Crystal & System & Theory & Change in SiHCl height from 0 to 244 fs [Å] \\
\hline
slab of Si₀.₅Ge₀.₅(100)-(2×1) with each dimer atom capped by a single H and HCl subsequently added at an areal density of 3.3 nm⁻² & recoil ejection of SiHCl from the surface, recoil: 5.953 eV to whole SiHCl, direction: outward normal, Si-Ge bonds to surface: 2, depth of group's Si below highest atom: 3.49 Å, cell: 1.22 nm², temperature: 0 K, one trajectory & r2SCAN molecular dynamics & 3.50 \\